Simulation summary

Compound  Symmetry  Case  Theory  VBM depth below vacuum [eV]
Br2Cl4Rb2V (100) surface  I4/mmm  10.6 Å thick film  HSE06  7.5
magnesium germanium nitride (110) surface  I-42d  6.6 Å thick film  LDA  5.4
Ba2ThCu2Se5  C2/m  (010) surface, 8.4 Å film  PBEsol  4.1
Ca2LaO6Ta (010) surface  C2/m  11.7 Å thick film  vdW-DF-C09  5.2
MgS3Te2Zn4 (11-20) surface  R3m  4.0 Å thick film  HSE06  6.6
Sn2HfF8  C2/m  sheet, 1 layer  HISS  7.7
Si3Sn (100) surface  Pmmn  12.1 Å film with H-terminated surfaces  MS-B86bl  4.7
ClScSe  Pmmn  ultrathin sheet, 2 monolayers  r2SCAN+D3(BJ)  6.4